DFT results

AlCr4Fe2Ga [#59], -3% biaxial strain in the (010) plane / MS-PBEl / calculated VBM–CBM gap 0.00 eV
NbO8ScTaY [#3], +3% uniaxial strain along [100], other dimensions held / r2SCAN+rVV10 / calculated VBM–CBM gap 4.03 eV
S5Te3Zr4 [#6] / vdW-DF-C09 / calculated VBM–CBM gap 0.00 eV
As4Ga3In4Sb3 [#160] / SG4 / calculated VBM–CBM gap 0.00 eV
Hf5Ir [#12], on the lattice of Ta5Ir / HISS / calculated VBM–CBM gap 0.00 eV
HgMg6S2Te8Zn3 [#8], -1% biaxial strain in the (100) plane / HSE06 / calculated VBM–CBM gap 1.34 eV
wurtz-stannite AgCd2GaS4, -4.5% biaxial strain in the (001) plane / DD-RSH-CAM / calculated VBM–CBM gap 2.42 eV [experiment: unstrained AgCd2GaS4 (orthorhombic, Pmn21): optical gap = 2.15 eV (300 K)]
Al5As2N2P [#160], R3m order with 40% unlike pairs / r²SCAN / calculated VBM–CBM gap 0.00 eV
Li2TiF6 [P42/mnm], +2.4% biaxial strain in the (100) plane / evGW0@r2SCAN (remark: doubtful: the cell may not be fully relaxed) / calculated VBM–CBM gap 9.58 eV
CoYZn4 [#216], at 2.5 GPa / PBE0 / calculated VBM–CBM gap 0.61 eV
BaBi4Ca3H4Mg4 [#107] / HSE06 / calculated VBM–CBM gap 0.58 eV
AuF6Li3 [#146] / HSE06 (remark: doubtful: a missing or small moment may come from starting with too little spin, or none) / calculated VBM–CBM gap 0.00 eV
C3LuTi3 [#9] / HSE06 / calculated VBM–CBM gap 0.00 eV
BaAg2SiS3Se [Cmm2] / HSE06 / calculated VBM–CBM gap 1.82 eV
MgCdCu2O4 [Cmmm] / PBEsol+DMFT / calculated VBM–CBM gap 2.99 eV
C10H10Br2N2Pd [C2/m], -1% biaxial strain in the (100) plane / PBEsol+DMFT / calculated VBM–CBM gap 2.33 eV